Computed values

At the r2SCAN level, an In atom (bonded to 5 O; 3.63 Å from the defect) at an O vacancy holding one H (charge -1; as H on metal; the missing O was bonded to 3 In; nearest metals In at 2.0 Å, In at 2.6 Å, In at 2.9 Å, Zn at 3.1 Å and In at 3.6 Å) in a-InGaZnO$_4$ at a low density of 4.75 g/cm³ (remark: such values missed their lab check, which had only other elements; a learned potential made the glass; metals trap two of the electrons, and in HSE06 such forms are almost never as stable as charge +1) shows a quadrupole coupling C_Q of ¹¹⁵In of 340 MHz and a field-gradient asymmetry η of 0.78.